ordered In0.5Ga0.5N (#31)
functional: r²SCAN+SOC
V/N: 13.3 Å³/atom

AgCl5FSnTl (#1)
functional: r²SCAN+rVV10+SOC
V/N: 25.7 Å³/atom

PbTe2Zn (#115)
functional: DFT-PBEsol
V/N: 35.7 Å³/atom

ordered GeS0.2Se0.4Te0.4 (#107)
functional: CAM-B3LYP+SOC
V/N: 26.1 Å³/atom